Simulation summary

At the hybrid DFT (HSE06) level, cadmium incorporated on the indium sublattice in bixbyite indium oxide (indium site of C2 point symmetry, defect with charge -1 e) shows a distance from Cd to O (the 2 nearest O) of 2.22 Å, a stretching force constant between Cd and O (the 2 nearest O) of 4.6 eV/Å², a distance from Cd to O (the 3rd to 4th nearest O) of 2.33 Å, a stretching force constant between Cd and O (the 3rd to 4th nearest O) of 2.1 eV/Å², a distance from Cd to O (the 5th to 6th nearest O) of 2.34 Å and a stretching force constant between Cd and O (the 5th to 6th nearest O) of 2.1 eV/Å².